Computed values

Y3Pt12Ga (P4/mmm), neutral Pt vacancy (site 5 of 5), 32-atom cell
functional: r²SCAN
mean outward relaxation of the nearest neighbours around the defect: -0.065 Å
maximum change in position of a host atom: 0.186 Å

Pb7Se5Te2 (C2/m), neutral Pb-site vacancy (site 4 of 4), 42 atoms per supercell
functional: r²SCAN
mean outward relaxation of the nearest neighbours around the defect: -0.030 Å
maximum change in position of a host atom: 0.162 Å

Ti6VMoC4 (R3m), neutral C-site vacancy (next to 1 Mo, 4 Ti and 1 V), 24 atoms per supercell
functional: r²SCAN
mean outward relaxation of the nearest neighbours around the defect: 0.024 Å
maximum change in position of a host atom: 0.200 Å

ordered PtS0.75Te1.25 (P3m1), neutral S-site vacancy (site 2 of 3), 36 atoms per supercell
functional: r²SCAN+D3(BJ)
mean outward relaxation of the nearest neighbours around the defect: 0.072 Å
maximum change in position of a host atom: 0.142 Å